DFT results

At the OFR2 level, MgHg2Te3 (No. 44) (P = 6 GPa) shows a theoretical band gap of 0.77 eV. According to HSEsol, ordered Sc0.75In0.25N (No. 12) has a theoretical band gap of 1.98 eV. At the rVV10 level, ZrSn2SSe5 (P3m1) shows a bulk modulus of 35 GPa. According to LDA, HgHfCl6 (R-3) (remark: doubtful: it includes the strain energy of another functional's geometry) has a formation energy of -1.54 eV/atom.